Calculated properties

Bi1 Er2 Na3 Te6 [C2/m]; HSE06 (remark: 4f levels left out); calculated band gap with spin-orbit coupling: 1.83 eV; calculated least direct gap with spin-orbit coupling: 1.84 eV
Br4 O3 Tc2 [C2/m]; r2SCAN; Neel temperature: 178 K; Curie Weiss temperature: -31 K
Sb2 Se2 Te1 [R3m], substitutional F on the Se site, site 3a: 0 0 0.83; HSE06; transition level above valence band (+1/-1): 0.50 eV; transition level below conduction band (+1/-1): 0.15 eV
ScTaPt2 [Amm2]; r2SCAN; quadrupole coupling size (Ta): 150 MHz; highest NQR line (Ta): 29.7 MHz
Ti2MnCo9 [R3m]; r2SCAN+SOC; magnetic anisotropy constant: -1.06 MJ/m³; magnetic anisotropy energy: -0.093 meV per magnetic atom
Ir5 O15 Sr6 [R32]; r2SCAN shifted to the HSE06 gap; refractive index at 589 nm: 4.34
Ni5PtZn2 [Cmmm]; r2SCAN+SOC; orbital moments (spins along a, Pt): 0.057 μB; orbital moments (spins along c, Pt): 0.046 μB
CuC3NH4I [P-1]; r2SCAN+rVV10 and r2SCAN; electron polaron mass: 7.8 m_e